Calculated properties

SrCuCrF6 in P21 by r2SCAN+U → computed least direct gap 0.92 eV
Ca3Ag4Si3 in C2/m by r2SCAN meta-GGA → energy of formation -0.39 eV/atom
Mg3RuO5 in P-1 by r2SCAN meta-GGA → computed least direct gap 0.50 eV
InGaSeS in R3m, (11-20) surface by r2SCAN+rVV10 → surface energy 0.85 J/m2
Pb3Fe4O9 in R-3, (3-2-12) facet by r2SCAN+U (remark: perhaps lowered by a distortion) → surface energy 0.77 J/m2
Ba3Sn3N4 in P-1 by r2SCAN meta-GGA → density 5.36 g/cm³, energy above competing phases 52 meV/atom, cohesive energy 4.07 eV/atom, states at Fermi level 0.24 per eV per atom
Al4SiO8 in P21/c by HSE06 hybrid DFT → computed band gap 7.47 eV; vs experiment: Al4SiO8 (mullite, Pbam): band gap 7.7 eV (single crystal, electron energy loss)
AgIn(SeO4)2 in C2/m by AFQMC on cohesion (with the RPA's size correction) → cohesive energy by AFQMC 3.64 eV per atom, share of the cohesive energy that comes from correlation 59 %
Co3ZnGa3 in Pmc21 by r2SCAN meta-GGA → largest atomic moment 0.95 μB, magnetisation 0.00 T, size of the spin polarisation at Fermi level 0.00 %, lead of parallel spins over the best other order -23 meV per magnetic atom
LiNO3 in P4332 by GW (G0W0@r2SCAN) → computed band gap 9.28 eV
SnOS in Pca21 by r2SCAN+rVV10 → energy of formation -0.87 eV/atom
FrNdCdPo2Te in Cmcm, start: r²SCAN by G0W0@r2SCAN (remark: 4f levels left out) → least direct gap by G0W0 from r2SCAN 2.20 eV, excess of the least direct gap over the band gap by G0W0 from r2SCAN 0.00 eV